First-principles data

Formula & Symmetry & Case & Method & Remark & Result \\
\hline
wurtzite AlN & P63mc & interstitial H next to interstitial N, charge -2 & r²SCAN & such values missed their lab check & initial-state N 1s binding-energy shift from the perfect crystal (one atom 3.0 Å from the defect's centre, the higher in value of 2 sorts there) -0.97 eV; initial-state N 1s binding-energy shift from the perfect crystal (one atom 3.6 Å from the defect's centre) -0.78 eV; initial-state N 1s binding-energy shift from the perfect crystal (mean over 2 atoms 3.7 Å from the defect's centre) -1.31 eV; initial-state N 1s binding-energy shift from the perfect crystal (one atom 4.0 Å from the defect's centre) -1.28 eV \\
beta-silicon nitride & P6_3/m & antisite Si on the N sublattice, charge q = +1, host site N (CN 3, d(N–Si) = 1.73 Å) & r²SCAN & such values missed their lab check & initial-state N 1s binding-energy shift from the perfect crystal (one atom 1.9 Å from the defect's centre) 2.64 eV; initial-state N 1s binding-energy shift from the perfect crystal (mean over 3 atoms 2.9 Å from the defect's centre) 0.47 eV; initial-state N 1s binding-energy shift from the perfect crystal (mean over 3 atoms 3.0 Å from the defect's centre) 0.31 eV; initial-state N 1s binding-energy shift from the perfect crystal (mean over 2 atoms 3.3 Å from the defect's centre, the lower in value of 2 sorts there) 0.56 eV; initial-state N 1s binding-energy shift from the perfect crystal (one atom 3.3 Å from the defect's centre, the higher in value of 2 sorts there) 0.93 eV; initial-state N 1s binding-energy shift from the perfect crystal (mean over 2 atoms 4.5 Å from the defect's centre) 0.69 eV \\